{"formula": "4H-SiC", "sg": "#186", "case": "B substituting for C (B_C), 4H polytype, charge 0, spin 1/2, on the quasi-cubic site of C, about C1 symmetry, nucleus: Si with 4 C at 1.88 to 1.90 Å, 4.77 Å from the atom with the most spin, mean of 2 alike", "xc": "hybrid DFT (HSE06)", "Voronoi spin population of the atom [electrons]": 0.012, "s-projected spin magnetization within the atom's PAW sphere [electrons]": -0.001, "l = 1 component of the spin population in the atom's PAW sphere [electrons]": 0.007, "d-projected spin magnetization within the atom's PAW sphere [electrons]": 0.005}